Crystal	Theory	Remark	Migration energy of the Li–vacancy pair on Rh sites [eV]	Migration barrier of the Li interstitial or interstitialcy [eV]
Li diffusion in the fcc Rh matrix, away from grain boundaries	RPBE	the same calculation in r2SCAN missed its lab check	1.55	1.52